First-principles data

α-cristobalite SiO$_{2}$(101) slab with 4.9 single Si–OH groups per square nanometer of surface, reaction O-SiCl3* + OH → O-SiCl2(OH)* + Cl (ligand's substitution by a radical; following O-H* + SiCl4 → O-SiCl3* + HCl; the grafted Si is bonded to one O of the surface), computational cell spanning 1.63 nm^2; transition-state theory on RPBE//r²SCAN+rVV10 (remark: not checked against measurements; a barrierless path may exist; a lower path may exist); base-10 logarithm of the forward reaction rate (s⁻¹ per vacant site) for the gaseous reactant at 1 Torr and 100 °C 0.3; base-10 logarithm of the forward reaction rate (s⁻¹ per vacant site) for the gaseous reactant at 1 Torr and 200 °C 0.8; base-10 logarithm of the forward reaction rate (s⁻¹ per vacant site) for the gaseous reactant at 1 Torr and 300 °C 1.2; base-10 logarithm of the forward reaction rate (s⁻¹ per vacant site) for the gaseous reactant at 1 Torr and 400 °C 1.5